| Crystal | Case | Method | Remark | Result |
|---|---|---|---|---|
| clean (110) facet of Mo | reaction Hf(NMe2)4 → Hf(NMe2)3* + NMe2* (Hf(NMe2)4 = tetrakis(dimethylamido)hafnium) at a full inhibitor layer of butylphosphonic acid (bound by BuPO3H2 → PC4H10O3* + ½ H2; 5.9 per nm²), A = 1.54 nm², P = 10 Pa | transition-state theory on r²SCAN+rVV10 | not checked against measurements; a structure isn't fully relaxed; a surface atom is drawn up, over an unknown barrier; an inhibitor lifts off the surface, over an unknown barrier; from a constrained structure, not a true saddle; includes a rearrangement of the surface; its electronic state is in doubt; the final products' energy is unknown; the inhibitors move aside, over an unknown barrier; the top may be a constrained point on the way into the layer; with estimated vibrations | log10(r_net / s⁻¹) per site at 150 °C, competing reactions neglected -78.1; log10(r_net / s⁻¹) per site at 250 °C, competing reactions neglected -64.3; log10(r_net / s⁻¹) per site at 350 °C, competing reactions neglected -55.0 |
| amorphous In-Ga-Zn oxide (In:Ga:Zn = 1:2:1) | In atom (with a share of the trapped electrons; neighbours O at 2.15, 2.15 and 2.15 Å; nearest metal Ga at 2.67 Å; 2.5 Å from the defect) at interstitial H (charge -1; as a hydroxyl; nearest metals Ga at 2.4 Å, In at 2.5 Å, Ga at 3.0 Å, In at 3.3 Å and Ga at 3.3 Å) | r²SCAN | a learned potential made the glass; metals trap two of the electrons, and in HSE06 such forms are almost never as stable as charge +1; includes a lasting rearrangement of the glass | Δn_s in the atomic sphere relative to the same atom without the defect 0.15 |
| loss of H⁺ from [Co(C6H5N3)(H2O)5]²⁺ to form [Co(C6H4N3)(H2O)5]⁺ in aqueous solution | ligand, in any protonation state: benzotriazole | ωB97M-V/SMD//B3LYP-D4 with 12 explicit outer waters | this method missed its lab check; the method's mean absolute error on like measurements is 1.6 log units | pKa (25 °C) 5.4; standard reaction Gibbs energy at 25 °C 31.0 kJ mol⁻¹ |
| a-In-Zn-O (cation ratio In:Zn = 1:1) | Zn atom (bonded to 4 O at 1.90 to 2.09 Å), defect-free, melt-quenched sample 4 | r²SCAN with semicore states | such values missed their lab check; a learned potential made the glass | electric quadrupole interaction constant C_Q(⁶⁷Zn) -25.2 MHz |
| a-Ga-Zn-O (cation ratio Ga:Zn = 1:2) | Ga atom (bonded to 4 O at 1.80 to 1.91 Å), defect-free, melt-quenched sample 2 | HSE06 on r²SCAN geometries | such values missed their lab check; a learned potential made the glass | ⁷¹Ga NMR quadrupolar coupling parameter C_Q -19.8 MHz |
| amorphous Al3O3N | one He atom, at one cell's lowest site, centred 2.26 Å from the nearest atom of the undisturbed glass, closest contact He to O 2.35 Å, at rest | r²SCAN+rVV10 | a learned potential made the glass | harmonic vibrational frequency of the guest's highest mode with the glass atoms frozen 480 cm^-1; 2nd highest harmonic frequency of the guest (host atoms fixed) 330 cm^-1; 3rd highest guest harmonic frequency in the frozen-host approximation 160 cm^-1 |
| wurtzite AlN alloyed with B at 8.33% of the cation sites | (0001) film, in-plane biaxial strain 0%, a single quasi-random Al44B4N48 configuration | r²SCAN+rVV10 | this method missed its lab check | basal-plane high-frequency permittivity ε_∞,11, 3 ∥ c 4.27; ε∞ (E ∥ c) 4.45 |
| the reaction ScI3* + AlCl2* → AlCl2I* + ScI2* on Al/Sc-terminated Al3Sc(111) | - | rev-vdW-DF2 | this method puts whole depositions too far uphill | reaction energy E_rxn, non-interacting separate adsorbates 0.78 eV |
| reactant complex of the gas-phase reaction Ru(cyclo[CHCHCHCHN])(EtCp) + SiF(OSiH3)3 → Ru(EtCp)F + Si(OSiH3)3(cyclo[NCHCHCHCH]) | singlet; second reactant: a molecular model of a fluoride; surface modeled: silica | PW6B95-D3(BJ)//ωB97X-D3(BJ) | not checked against measurements | enthalpy minus the summed enthalpies of the isolated reactants, all at 298 K -36.9 kJ mol⁻¹ |
| β-Si3N4(0001) with OH and NH coverages of 6.0 and 6.0 nm⁻² | etch step (*N)2(*NH)SiF + HF(g) → (*N)(*NH)SiF2 + *NH (HF breaking the Si-N back bond (to *N)), 1.50 nm² surface cell | r²SCAN+rVV10 | the surface is metastable, as it has a lower form | r(Si–F) (newly formed bond, product) 1.60 Å; r(N–H) (newly formed bond, product) 1.01 Å |
| CH3O adsorbed on Al/Ir-terminated IrAl(110) | - | r²SCAN+rVV10//rev-vdW-DF2 | the same calculation in rev-vdW-DF2 missed its lab check | formation energy w.r.t. CH4(g) + H2O(g) + H2(g) 0.34 eV |
| Sb-for-Sn substitution in a freestanding monolayer of SnO | - | dielectric-dependent range-separated hybrid r²SCAN | such values missed their lab check | (-1/-2) CTL above the VBM 4.23 eV; (-1/-2) CTL below the CBM 1.39 eV; (-1/-2) charge transition level relative to the vacuum level -2.82 eV; (+1/-1) CTL above the VBM 3.38 eV; (+1/-1) CTL below the CBM 2.24 eV; (+1/-1) charge transition level relative to the vacuum level -3.68 eV |